Simulation summary

formula  system  theory  remark  core-level C 1s binding-energy shift (relative to C bonded to 2 H, C and Ga in gaseous GaEt3) [eV]
amorphous SiO2 bearing 4.1 silicon-bound CH3 groups per square nanometer  C atom (in a molecule with no bond to the surface; bonded to 2 H, C and Ga; one of 3 alike) of intact adsorbed GaEt3, adsorbate coverage of 0.69 per nm²  HSE06 ΔSCF on r²SCAN+rVV10 geometries  not checked against measurements; one small patch, and a learned potential made the glass  -1.37